Simulation summary

optB86b-vdW on r2SCAN geometries run on MoSi2 in I4/mmm, aluminum diffusion by exchange with a vacancy, on Si's site, paired with a vacancy of Si, rich limits set by the pure elements or spontaneous vacancies, ignoring other compounds (remark: the same calculation in r2SCAN missed its lab check; may not be converged with the cell's size; diffusion in real samples may be far faster) finished: activation energy of diffusion with equilibrium vacancies, Mo-rich = 2.24 eV, activation energy of diffusion with equilibrium vacancies, Si-rich = 2.93 eV
PBEsol ΔSCF on r2SCAN+rVV10 geometries run on surface-hydroxylated m-HfO2(001) (7.6 OH_br/nm²), Cl atom (in Cl4Ta; bonded to Ta, and to Hf of the surface) of the adsorbed product of the step O-H* + TaCl5 → O-TaCl4* + HCl, coverage 0.95 per nm² (remark: its lab check passed, but had no case like this; the product may have lower forms) finished: Cl 2p3/2 core-level binding energy (CLBE, from the surface's pre-adsorption vacuum level, aligned to one measured peak) = 203.88 eV
HSE06 on r2SCAN geometries run on a-InGaZnO4 model prepared by cooling at 3 K/ps, O atom (bonded to 3 Ga at 1.86 to 2.05 Å), defect-free, quenched sample 5 (remark: such values missed their lab check; a learned potential made the glass) finished: electric quadrupole coupling constant C_Q of the O-17 nucleus = 3.46 MHz
DFT (PBEsol) run on SrHgPb in P63mc, r2SCAN structure finished: average Fermi velocity = 5.60 ×10⁵ m/s
r2SCAN on r2SCAN+rVV10 geometries run on amorphous Al2O3 with 7.2 OH per nm², surface Al atom (bonded to 5 O, and to Cl of the adsorbate; 2.0 Å below the adsorbate-free surface's top heavy atom) beside intact adsorbed ZrCl4, coverage 0.90 per nm² (remark: one small patch, and a learned potential made the glass; the surface is metastable, as it has a lower form; a bond of the surface opens) finished: initial-state Bader charge of Al (no core hole) = 2.50 e, Al Bader charge (core-hole state, incl. hole charge) = 2.90 e
ωB97M-V/SMD//B3LYP-D4 with 12 explicit outer waters and a learned potential's vibrations run on aqueous conversion of [Zn(C2HO4)(H2O)4]⁺ (octahedral, singlet, ligand bound by 2 carboxyl O, protonated at carboxyl O) to [Zn(C2HO4)(H2O)5]⁺ (octahedral, singlet, ligand bound by 1 carboxyl O, protonated at carboxyl O), balanced by liquid water; ligand, in any protonation state: oxalate (remark: not checked against measurements; unsure by about 10 kJ/mol) finished: standard Gibbs free energy change at 25 °C = 4.0 kJ mol⁻¹
RPBE on rescaled r2SCAN geometries (VASP) run on Al in Fm-3m, Sn on Al's site at the coherent twin boundary on (111) (remark: not checked against measurements) finished: E_seg at the site nearest the fault plane, negative for binding = -0.080 eV
HSE06 hybrid DFT run on LaRu2As2 in I4/mmm, r2SCAN structure finished: average Fermi velocity = 6.65 ×10⁵ m/s
r2SCAN+rVV10 run on bare (0001) face of ruthenium, reaction HfCp(OMe)3 → C8H13HfO3* + H* (by C-H scission; HfCp(OMe)3 = (cyclopentadienyl)trimethoxohafnium) at a full inhibitor layer of bis(dimethylamino)dimethylsilane (bound by SiMe2(NMe2)2 → SiC6H17N2* + ½ H2; 1.9 per nm²), 1.57 nm² cell (remark: not checked against measurements; an unconfirmed saddle) finished: transition-state energy relative to the separated reactants = 0.27 eV, activation barrier relative to the adsorbed state = 1.05 eV, ΔETS = ETS(with inhibitor) − ETS(without inhibitor), best site on each surface = 2.75 eV
LAK with a full core hole on r2SCAN geometries run on amorphous In-Ga-Zn oxide (In:Ga:Zn = 2:2:1), O atom (of a hydroxyl; neighbours Ga at 1.91 Å (which has 5 O), Zn at 2.08 Å (5 O); H at 0.971 Å; 0.97 Å from the defect) at interstitial H (charge +1; as a hydroxyl; nearest metals Ga at 2.4 Å, Zn at 2.5 Å, Ga at 2.5 Å, Ga at 2.8 Å and In at 2.9 Å), 1 eV broadening, energy scale calibrated to ZnO's measured peak (remark: such values missed their lab check; a learned potential made the glass; includes a lasting rearrangement of the glass) finished: O K-edge absorption onset at a cross section of 0.25 Mb = 533.94 eV, O K-edge absorption centroid position in the 528–548 eV window = 539.80 eV, O K-edge NEXAFS peak position (1st of 2) = 536.1 eV, energy of the 2nd of 2 peaks in the O K-edge XANES = 543.1 eV
r2SCAN+rVV10//rev-vdW-DF2 run on conversion of surface-bound cyclopentadienyl into surface-bound cyclo[CCHCHCHCH] and an adsorbed hydrogen atom on the N/Ti-terminated (100) face of TiN (remark: not checked against measurements) finished: reaction energy at infinite separation of the adsorbed species = 1.47 eV
r2SCAN+rVV10 run on densified a-SiO2, one CO molecule, at one cell's lowest site, centred 2.42 Å from the nearest atom of the undisturbed glass, closest contact C to O 2.60 Å, at rest (remark: the glass is a bond-switching model) finished: highest harmonic normal-mode frequency of the gas species with the glass network fixed = 2200 cm-1, 2nd highest harmonic vibrational wavenumber of the guest in the rigid glass = 270 cm-1, 3rd highest harmonic eigenfrequency of the guest with the glass immobilised = 220 cm-1, 4th highest harmonic vibrational wavenumber of the guest in the rigid glass = 140 cm-1, 5th highest harmonic vibrational wavenumber of the guest in the rigid glass = 120 cm-1, 6th highest harmonic vibrational wavenumber of the guest in the rigid glass = 100 cm-1